## tetragonal Br1 Cl3 Rb4 [I4/mmm], S atom occupying a Cl lattice site (site 1 of 2), on 1 of 15 sublattice sites
r²SCAN+rVV10 results
calculated largest eigenvalue gap in the neighborhood of the Fermi level: 3.208 eV
calculated E_gap (HOMO-LUMO): 0.964 eV

## orthorhombic Al2 As2 Ga1 Sb1 [Imm2]
HSE results
calculated largest eigenvalue gap in the neighborhood of the Fermi level: 1.638 eV
calculated E_gap (HOMO-LUMO): 1.638 eV

## chalcopyrite-type zinc silicon phosphide
BEEF-vdW results
calculated largest eigenvalue gap in the neighborhood of the Fermi level: 1.556 eV
calculated E_gap (HOMO-LUMO): 1.556 eV
measured: band gap = 2.13 eV (chalcopyrite, 300 K, pseudodirect, undoped)

## monoclinic Al1 As1 In7 P7 [Pm], neutral As-on-P antisite (site 2 of 7), simulation box of 32 atoms
RS-DDH results
calculated largest eigenvalue gap in the neighborhood of the Fermi level: 1.220 eV
calculated E_gap (HOMO-LUMO): 1.220 eV